First-principles data

When RbCu(BF₄)₂ in R-3 is calculated with r2SCAN, the electron eff. mass (ab plane) is 0.71 m₀ and the electron mass parallel to the c-axis is 0.78 m₀.
We ran r²SCAN+rVV10 on MgZnTe2 in Pmn21 and found that its electron mass parallel to the a-axis is 0.15 m₀, its electron mass parallel to the c-axis is 0.18 m₀ and its electron mass parallel to the b-axis is 0.19 m₀.
We ran r²SCAN+U+rVV10 on Tl2VI4Br2 in C2/m and found that its m_e* (9° from [100]) is 1.9 m₀, its electron effective mass at 9° from c* is 4.1 m₀ and its electron mass parallel to the b-axis is 4.6 m₀.
When C₄H₁₂F₆N₁₀Si in P-1 is calculated with r²SCAN+rVV10, the electron mass 19° off the [101] direction is 1.6 m₀, the electron mass 6° off the [11−1] direction is 3.8 m₀ and the electron mass 13° off the [011] direction is 11 m₀.